Computed values

NiPt (10-10) surface (R-3m), 4.7 Å slab | MEAM (force field) | surface energy per unit area 1.77 J m-2
Ge3Si3N8 (P-6), C substituting for N (next to 3 Si), 12.5% C | HSE06 (remark: doubtful) | theoretical largest gap near E_F 1.229 eV | total magnetization of the cell 0.200 μ_B | largest on-site spin moment 0.091 μ_B
CaCu5 (P6/mmm), point defect Y_Ca, 1-in-6 replacement | PBEsol | N(E) within ~0.4 eV of E_F 0.412 states/eV per atom
PtPdSi2 (0 1 0) surface (Pmc2_1), 6.0 Å slab | PBE | N(E) within ~0.2 eV of E_F 0.495 states/eV per atom
tantalum monocarbide (TaC), thin film exposing the (110) face, ≈10 Å thick, Ta → V substitution at the outermost Ta sites | PW91 | N(E) within ~0.2 eV of E_F 0.450 states/eV per atom
Mg2TiGeO6 (R3) | r²SCAN | ΔE_f -2.77 eV/atom
Hf4Sn2SiGeO16 (P-4m2) | PW91 | theoretical E_gap 3.28 eV
ordered Si0.625Ge0.375 (P1), point defect Va_Ge^{0} (site 3 of 3), 32-atom supercell | vdW-DF-cx | theoretical energy gap between occupied and unoccupied states 0.039 eV
ordered Ga0.5Al0.5N (11-20) surface (P3m1), 4.8 Å slab | PBE | VBM depth below vacuum 5.44 eV
chalcopyrite copper aluminum sulfide (I-42d), point defect Al_Cu^{0}, 32-atom supercell | PBEsol (remark: doubtful) | total magnetization of the cell 0.195 μ_B | largest on-site spin moment 0.002 μ_B
YScAl2N4 (Cmmm) | SevenNet-l3i5 (machine-learned potential) | ΔE_f -1.22 eV/atom
L1₂-ordered AgPt3 | PBE | ΔE_f 0.03 eV/atom
CaLaCu4Ge4 (C2/m), neutral La interstitial, 30-atom cell | PBE | N(E) within ~0.4 eV of E_F 0.287 states/eV per atom
ordered WS1.5Se0.5 (P-3m1), point defect Br_Se, 1-in-6 replacement | optB86b-vdW (remark: doubtful: it includes the strain energy of another functional's geometry) | substitution energy E_sub 1.23 eV
monoclinic NiTi | PBEsol | N(E) within ~0.2 eV of E_F 0.712 states/eV per atom | mean magnitude of the group velocity on the Fermi surface 1.994 10⁵ m/s
Ba2LaNbO6 (0 1 0) surface (C2/m), 12.1 Å slab | WC | VBM depth below vacuum 4.77 eV